First-principles data

monoclinic Ge4SOSeTe (space group Pm, No. 6)
functional: PBE
m_h* (harmonic average over directions): 0.472 mₑ

orthorhombic TiHfO4 (space group Pmc2_1, No. 26)
functional: PBEsol
a: 3.850 Å
lattice parameter b: 9.294 Å
c: 6.133 Å

D1a Ni4W
functional: PBE
formation enthalpy: -0.11 eV per atom

tetragonal Pb3Se2Te (110) surface (space group I4/mmm, No. 139), 12.5 Å slab
functional: PBE0@PBE
ionization potential (IP): 4.94 eV

monoclinic Sn2Sb2Te5 (010) surface (space group Cm, No. 8), 9.3 Å slab
functional: PBEsol
γ_surf: 0.28 J/m²

Cs2NF (space group Imm2), (100) surface, 5.6 Å film
functional: PBEsol
mean nearest-neighbor separation: 2.475 Å
film thickness measured between the outermost atomic centers: 3.823 Å
shortest interatomic distance d_min: 1.144 Å

hexagonal BiPbFe6 (space group P-6m2, No. 187)
functional: PBE
density of states within about 0.4 eV of the Fermi energy: 0.561 states/eV per atom
near-E_F spin polarization: -12.24 %
largest on-site spin moment: 2.575 μ_B

tetragonal TaN (space group I4_1md, No. 109)
functional: r²SCAN
a: 2.906 Å
c: 10.25 Å
ρ: 14.96 g/cm3
mean nearest-neighbor separation: 2.218 Å
mean nearest-neighbour (NN) distance of tantalum for a coordination number of 6: 2.231 Å
experiment: TaN (hexagonal): density 13.7 g/cm³ (298 K)